Calculated properties

DFT (PBEsol) run on MgGaAlO₄ in Imma finished: electron effective mass = 0.32 mₑ